First-principles data

Compound & Space group & Theory & Computed band-gap energy [eV] \\
\hline
strontium palladium germanide Sr₂Pd₆Ge & Fm-3m & HSE06 & 0.00 \\
Ba4Pt3O9 & P1 & r2SCAN & 2.02 \\
KCu₂Br₂Cl & Cmcm & HSE06 & 3.54 \\
In₂(C₂O₄)₃·6H₂O & P2₁/c & r2SCAN+rVV10 & 4.14 \\
Ag2BiF5 & Pnma & HSE06 & 4.55 \\
SnN₂Te₂ & C2/m & HSE06 & 0.14 \\
GaSb₃(PO₄)₆ & R3 & HSE06 & 4.90 \\
Ca-La-Zn compound Ca₃LaZn₈ & R3m & r2SCAN & 0.00 \\
barium silver gallium germanide BaAgGaGe₂ & I-4m2 & r2SCAN & 0.00 \\
Li2FeSnO4 & C2/c & HSE06 & 2.11 \\
sodium strontium bismuth antimonide Na₃Sr₃Bi₂Sb & P-62m & HSE06 & 1.14 \\
V8C3N2 & C2/m & r2SCAN & 0.00 \\